First-principles data

crystal	space group	functional	result
triclinic Bi5CoFe4O15	#1	r2SCAN+U	V_zz(Co) 15.0 ×10²¹ V/m²; electric field gradient asymmetry η at the cobalt nucleus 0.06; modulus of the cobalt nuclear quadrupole coupling e²Qq/h 152 MHz; highest zero-field quadrupole resonance frequency of the Co nuclei 32.5 MHz
cubic Ca7Y	#225	r²SCAN	V_zz(Y) -1.11 ×10²¹ V/m²; electric field gradient asymmetry η at the yttrium nucleus 0.00
orthorhombic InSrZn	#62	r²SCAN	V_zz(Sr) 1.96 ×10²¹ V/m²; electric field gradient asymmetry η at the strontium nucleus 0.02; modulus of the strontium nuclear quadrupole coupling e²Qq/h 14.4 MHz; highest zero-field quadrupole resonance frequency of the Sr nuclei 2.41 MHz; V_zz(Zn) 3.16 ×10²¹ V/m²; electric field gradient asymmetry η at the zinc nucleus 0.18
monoclinic As2GaIn2Ni7	#12	r²SCAN	V_zz(In) 19.9 ×10²¹ V/m²; electric field gradient asymmetry η at the indium nucleus 0.34; modulus of the indium nuclear quadrupole coupling e²Qq/h 372 MHz; highest zero-field quadrupole resonance frequency of the In nuclei 61.4 MHz; V_zz(Ga) -1.10 ×10²¹ V/m²; electric field gradient asymmetry η at the gallium nucleus 0.01
tetragonal AgLa2Sn2	#127	r²SCAN	V_zz(La) 9.03 ×10²¹ V/m²; electric field gradient asymmetry η at the lanthanum nucleus 0.54; modulus of the lanthanum nuclear quadrupole coupling e²Qq/h 45.0 MHz; highest zero-field quadrupole resonance frequency of the La nuclei 9.35 MHz; V_zz(Ag) 3.95 ×10²¹ V/m²; electric field gradient asymmetry η at the silver nucleus 0.00
KAgTeBr6	P312	r2SCAN+rVV10	V_zz(Te) -0.075 ×10²¹ V/m²; electric field gradient asymmetry η at the tellurium nucleus 0.08; V_zz(Br) 36.6 ×10²¹ V/m²; electric field gradient asymmetry η at the bromine nucleus 0.33; modulus of the bromine nuclear quadrupole coupling e²Qq/h 273 MHz; highest zero-field quadrupole resonance frequency of the Br nuclei 139 MHz
Mg6ZnGa	Amm2	r²SCAN	V_zz(Zn) 1.79 ×10²¹ V/m²; electric field gradient asymmetry η at the zinc nucleus 0.31; modulus of the zinc nuclear quadrupole coupling e²Qq/h 5.29 MHz; highest zero-field quadrupole resonance frequency of the Zn nuclei 1.56 MHz; V_zz(Ga) 3.31 ×10²¹ V/m²; electric field gradient asymmetry η at the gallium nucleus 0.07
orthorhombic As2BaCu	#42	r²SCAN	V_zz(Ba) -4.74 ×10²¹ V/m²; electric field gradient asymmetry η at the barium nucleus 0.20; modulus of the barium nuclear quadrupole coupling e²Qq/h 27.0 MHz; highest zero-field quadrupole resonance frequency of the Ba nuclei 13.6 MHz; V_zz(Cu) 0.87 ×10²¹ V/m²; electric field gradient asymmetry η at the copper nucleus 0.82
orthorhombic Fe2Li2Mo3O12	#60	r2SCAN+U	V_zz(Li) -0.135 ×10²¹ V/m²; electric field gradient asymmetry η at the lithium nucleus 0.98; modulus of the lithium nuclear quadrupole coupling e²Qq/h 0.131 MHz; highest zero-field quadrupole resonance frequency of the Li nuclei 0.075 MHz; V_zz(Fe) 17.8 ×10²¹ V/m²; electric field gradient asymmetry η at the iron nucleus 0.11
orthorhombic FeLa2Ru2	#71	r²SCAN	V_zz(La) 7.11 ×10²¹ V/m²; electric field gradient asymmetry η at the lanthanum nucleus 0.32; modulus of the lanthanum nuclear quadrupole coupling e²Qq/h 35.4 MHz; highest zero-field quadrupole resonance frequency of the La nuclei 7.52 MHz; V_zz(Fe) -3.73 ×10²¹ V/m²; electric field gradient asymmetry η at the iron nucleus 0.46
tetragonal Ga3La2PtZn4	#115	r²SCAN	V_zz(La) 3.25 ×10²¹ V/m²; electric field gradient asymmetry η at the lanthanum nucleus 0.02; modulus of the lanthanum nuclear quadrupole coupling e²Qq/h 16.2 MHz; highest zero-field quadrupole resonance frequency of the La nuclei 3.47 MHz
rhombohedral BaGaMgZn	#160	r²SCAN	V_zz(Ga) 2.25 ×10²¹ V/m²; electric field gradient asymmetry η at the gallium nucleus 0.00; modulus of the gallium nuclear quadrupole coupling e²Qq/h 9.31 MHz; highest zero-field quadrupole resonance frequency of the Ga nuclei 4.66 MHz
hexagonal CoDy8Ga3	#186	r²SCAN	V_zz(Co) 1.85 ×10²¹ V/m²; electric field gradient asymmetry η at the cobalt nucleus 0.00; modulus of the cobalt nuclear quadrupole coupling e²Qq/h 18.7 MHz; highest zero-field quadrupole resonance frequency of the Co nuclei 4.02 MHz; V_zz(Ga) 3.44 ×10²¹ V/m²; electric field gradient asymmetry η at the gallium nucleus 0.69
monoclinic BeN3NpSr	#11	r²SCAN	V_zz(Sr) -5.17 ×10²¹ V/m²; electric field gradient asymmetry η at the strontium nucleus 0.20; modulus of the strontium nuclear quadrupole coupling e²Qq/h 38.1 MHz; highest zero-field quadrupole resonance frequency of the Sr nuclei 6.34 MHz; V_zz(Be) -0.62 ×10²¹ V/m²; electric field gradient asymmetry η at the beryllium nucleus 0.13
monoclinic C7H2BrCl2N	#14	r2SCAN+rVV10	V_zz(N) -8.08 ×10²¹ V/m²; electric field gradient asymmetry η at the nitrogen nucleus 0.13; modulus of the nitrogen nuclear quadrupole coupling e²Qq/h 3.99 MHz; highest zero-field quadrupole resonance frequency of the N nuclei 3.12 MHz; V_zz(Br) 79.1 ×10²¹ V/m²; electric field gradient asymmetry η at the bromine nucleus 0.14
orthorhombic AlCLaRu2	#63	r²SCAN	V_zz(La) -6.97 ×10²¹ V/m²; electric field gradient asymmetry η at the lanthanum nucleus 0.63; modulus of the lanthanum nuclear quadrupole coupling e²Qq/h 34.7 MHz; highest zero-field quadrupole resonance frequency of the La nuclei 7.13 MHz; V_zz(Ru) 3.10 ×10²¹ V/m²; electric field gradient asymmetry η at the ruthenium nucleus 0.84